crystal & space group & case & theory & remark & result \\
\hline
In7P2Sb5 & R3m & - & PET-MAD-S 1.6+D3(BJ) (machine-learned potential) & metallic, and in good metals electrons carry most of the heat; the lattice part leaves out scattering by electrons, so may be too high & lowest optical phonon at the zone centre (negative if imaginary) 21.11 cm⁻¹; mean lattice thermal conductivity at 300 K 9.018 W/(m K); lattice thermal conductivity across the c axis at 300 K 9.262 W/(m K); lattice thermal conductivity along the c axis at 300 K 8.530 W/(m K); mean lattice thermal conductivity at 300 K with a single isotope of each element 9.057 W/(m K) \\
Sc2GeS4 & C2/m & - & PET-MAD-S 1.6 (machine-learned potential) & - & lowest optical phonon at the zone centre (negative if imaginary) 35.73 cm⁻¹ \\
ordered Hf0.5Ti0.5Te2 & P2/m & P = 3 GPa & rVV10 & - & lowest optical phonon at the zone centre (negative if imaginary) 74.64 cm⁻¹ \\
In2TeSeH2 & P-6m2 & - & DFT-PBEsol & - & lowest optical phonon at the zone centre (negative if imaginary) 32.76 cm⁻¹ \\
LaPd4Zn & Cmmm & -4.5% (100) biaxial strain & DFT-r2SCAN & - & lowest optical phonon at the zone centre (negative if imaginary) 54.55 cm⁻¹ \\
KLu2NbO6 & C2/m & - & MACE-MPA-0 (machine-learned potential) & - & lowest optical phonon at the zone centre (negative if imaginary) 18.88 cm⁻¹ \\
RbAu3Si & R3m & ε_biax = +1.5% in the (11-20) plane, all other strains zero & DFT-PBEsol & - & lowest optical phonon at the zone centre (negative if imaginary) 24.66 cm⁻¹ \\
Cs3Au2Cl & Immm & - & vdW-DF3-opt1 & - & lowest optical phonon at the zone centre (negative if imaginary) 21.89 cm⁻¹ \\